First-principles data

We ran r2SCAN meta-GGA on La2GaSbO7 (space group Imma, No. 74) and found that its V/N is 13.3 Å³/atom.